When cubic K2TeCl6 (Fm-3m, cubic) (on the lattice of Rb2TeCl6) is calculated with GW (G₀W₀@PBEsol), the computed smallest direct gap is 4.394 eV. We ran PBEsol on LaSH (P-6m2) (at 6 GPa) and found that its computed smallest direct gap is 2.144 eV. When wurtzite AlN (P63mc) is calculated with TM, the computed smallest direct gap is 4.288 eV. As measured, AlN (P63mc) has a band gap of 6.2 eV (wurtzite, 300 K, direct). When LiAg2MoO3F3 (R3) is calculated with HSE06, the computed smallest direct gap is 3.972 eV. We ran GLLB-SC on W2Mo2S2Te5Se (Cm) and found that its computed smallest direct gap is 1.545 eV. When tetragonal K3SeO4F (I4/mcm, tetragonal) is calculated with CAM-B3LYP, the computed smallest direct gap is 9.382 eV. We ran HSE06 on Ca3GeO5 (P-43m) and found that its computed smallest direct gap is 4.154 eV and its hole mass (harmonic mean over directions) is 2.090 m_e. When tetragonal C6H8FNS2 (P4_1, tetragonal) is calculated with HSE06+D3, the computed smallest direct gap is 4.898 eV. We ran HSE06 on Cs2AuH5 (I4mm) (-3% biaxial strain in the (001) plane) and found that its computed smallest direct gap is 2.246 eV, its hole mass (harmonic mean over directions) is 1.325 m_e, its energy relative to the unstrained cell is 2.406 meV/atom and its mean in-plane stress, positive in tension is -0.556 GPa. When C2H4Bi4 (Cc) is calculated with B3LYP, the computed smallest direct gap is 1.549 eV. When rhombohedral Pb7SSe5Te (R3m, rhombohedral) is calculated with TASK, the computed smallest direct gap is 1.350 eV. When Tl2ZnF4 (I4/mmm) is calculated with HSE06, the computed smallest direct gap is 4.918 eV. We ran MS2 on Ba2LaTaO6 (R-3) and found that its computed smallest direct gap is 4.050 eV. When chalcopyrite-type CuPN2 (+1.6% biaxial strain in the (100) plane) is calculated with DD-PBE0, the computed smallest direct gap is 3.553 eV. We ran HSE06 on tetragonal Cd5OTe4 (I-4m2, tetragonal) (-3.6% uniaxial strain along [001], other dimensions held) and found that its computed smallest direct gap is 1.479 eV. When orthorhombic Cu2CdSiSe2Te2 (Fmm2, orthorhombic) (-1.5% biaxial strain in the (100) plane) is calculated with LDA (remark: doubtful: the gap is so narrow that the bands may be crossed or inverted), the computed smallest direct gap is 0.144 eV. When orthorhombic Mg2BiSbN4 (Pmn2_1, orthorhombic) is calculated with evGW@r2SCAN, the computed smallest direct gap is 2.629 eV. We ran WC on monoclinic Mg3HfSe2Br6 (P2_1/c, monoclinic) and found that its computed smallest direct gap is 1.779 eV. When triclinic Rb2Sb2SSe3 (P1, triclinic) is calculated with HSE06, the computed smallest direct gap is 2.285 eV. When monoclinic Ti3SnO8 (P2, monoclinic) (+1.5% uniaxial strain along [100], other dimensions held) is calculated with HSE06, the computed smallest direct gap is 4.083 eV. When LiCuBi2O2S2 (P-4m2) is calculated with evGW0@r2SCAN, the computed smallest direct gap is 1.462 eV and the median energy of the optical transitions is 5.442 eV. When monoclinic C2I4O2Pt2 (C2/c, monoclinic) (at 4 GPa) is calculated with GW (G₀W₀@r2SCAN), the computed smallest direct gap is 2.673 eV. We ran r2SCANh on monoclinic In3GaAl2As6 (Cm, monoclinic) and found that its computed smallest direct gap is 1.287 eV and its median energy of the optical transitions is 4.667 eV. We ran PBEsol+D3 on trigonal PbMg2Cl6 (P-31m, trigonal) and found that its computed smallest direct gap is 4.131 eV.